DFT results

| compound | case | method | remark | share of the named motion in the band [%] |
|---|---|---|---|---|
| α-cristobalite SiO2(101) with 4.9 single silanols per nm² | band of the bend of OH bonded to Si (mixed with the Si-O stretch of OH bonded to Si; motion of the slab's own bonds; the lower in wavenumber of 2 such; one mode per cell) at the reacting site after the step O-Ru(C5H5)* + H2O → O-Ru(OH)* + CpH (earlier: RuCp2 binds at O-H and loses Cp as CpH), 1.6 nm² cell | r²SCAN+rVV10 | the product may have lower forms | 55 |